Calculated properties

Task: estimate the DFT (r2SCAN) result for P on Si's site near Si on Ti's site in TiSi2 in Fddd, orthorhombic (a shortest, b intermediate, c longest) (remark: another form has nearly the same energy).
Answer: distance from the P defect atom to the nearest Si site of the perfect lattice 0.19 Å